{"compound": "Pb2HgS3 (lead mercury sulfide)", "space_group": "P-3m1, trigonal", "method": "rSCAN", "hole effective mass mh* harmonically averaged over directions [m_0]": 0.336}
{"compound": "GeO8Si2Ti", "space_group": "P3m1, trigonal", "system": "P = 5 GPa", "method": "rSCAN", "hole effective mass mh* harmonically averaged over directions [m_0]": 1.846}
{"compound": "YScGa2O6", "space_group": "P21/c", "system": "-3% biaxial strain in the (001) plane, other dimensions held", "method": "PBEsol", "hole effective mass mh* harmonically averaged over directions [m_0]": 1.131, "energy relative to the unstrained structure [meV/atom]": 30.70, "mean in-plane stress σ∥ (positive = tensile) [GPa]": -14.23}
{"compound": "gallium(II) telluride", "system": "2D slab, uniaxially strained in-plane by +6%, normal to a shortest lattice vector", "method": "PBE", "hole effective mass mh* harmonically averaged over directions [m_0]": 1.360, "energy relative to the unstrained structure [meV/atom]": 19.91, "in-plane uniaxial stress (+ tensile, − compressive) [N/m]": 2.823}
{"compound": "Li4LaNbN4 (lithium lanthanum niobium nitride)", "space_group": "P2/m, monoclinic", "method": "PBEsol", "hole effective mass mh* harmonically averaged over directions [m_0]": 0.497}
{"compound": "stannous bromide", "space_group": "Pnma, orthorhombic", "system": "lattice fixed to that of SnCl2", "method": "LDA", "remark": "doubtful", "hole effective mass mh* harmonically averaged over directions [m_0]": 2.071}
{"compound": "Na2H3CO4F", "space_group": "P21/m, monoclinic", "system": "biaxially strained by -2% in the (010) plane", "method": "vdW-DF-cx", "hole effective mass mh* harmonically averaged over directions [m_0]": 5.168}
{"compound": "CdSnZnO3 (cadmium tin zinc oxide)", "space_group": "Pmm2, orthorhombic", "method": "PBEsol", "hole effective mass mh* harmonically averaged over directions [m_0]": 0.948}